Calculated properties

Calculations on the RuZnB4 (110) surface in Pmm2, #25 (9.8 Å film) with DFT (PBEsol) yield a density of states within about 0.2 eV of the Fermi energy of 0.252 states/eV per atom.

With r2SCAN meta-GGA, we obtain for a free-standing 2D crystal of NbMoSe4 in Pmmn, #59 (1 layer) a density of states within about 0.2 eV of the Fermi energy of 0.613 states/eV per atom.

With DFT-LDA, we obtain for NbMoAs2 in P2_1/m, #11 a density of states within about 0.2 eV of the Fermi energy of 0.578 states/eV per atom.

Calculations on the CrB-type CaSi (001) surface (11.7 Å film) with revPBE (remark: doubtful) yield a density of states within about 0.2 eV of the Fermi energy of 0.221 states/eV per atom.

With revPBE, we obtain for the ordered W0.8Mo0.2 (010) surface in Fmmm, #69 (4.5 Å film) a density of states within about 0.2 eV of the Fermi energy of 1.007 states/eV per atom.

With DFT (PBEsol), we obtain for a free-standing 2D crystal of Pt2SSeTe2 in P3m1, #156 (2 layers) a density of states within about 0.2 eV of the Fermi energy of 0.299 states/eV per atom.

With DFT (PBEsol), we obtain for the Os4Cd3Si3 (100) surface in C2/m, #12 (21.0 Å film) a density of states within about 0.2 eV of the Fermi energy of 0.762 states/eV per atom.

Calculations on the TaTiSi2 (100) surface in Cmmm, #65 (3.6 Å film) with PW91 (remark: doubtful) yield a density of states within about 0.2 eV of the Fermi energy of 1.172 states/eV per atom.

With DFT (PBEsol), we obtain for the (100) surface of Pt2Si in I4/mmm (9.8 Å film) a density of states within about 0.2 eV of the Fermi energy of 0.430 states/eV per atom.

With DFT (PBE), we obtain for VMoN2 in P-3m1, #164 a density of states within about 0.2 eV of the Fermi energy of 0.471 states/eV per atom and an average Fermi velocity of 4.896 10⁵ m/s.

With DFT-LDA, we obtain for a (111)-oriented film of ThTl3 (about 11 Å thick, with La for the outermost Th) (remark: doubtful) a density of states within about 0.2 eV of the Fermi energy of 0.648 states/eV per atom.

With DFT (PBE), we obtain for a free-standing 2D crystal of ZrSnTe4 in P2/m, #10 (1 layer) (remark: doubtful: the k-mesh, or the interpolation on it, may be too coarse) a density of states within about 0.2 eV of the Fermi energy of 0.322 states/eV per atom.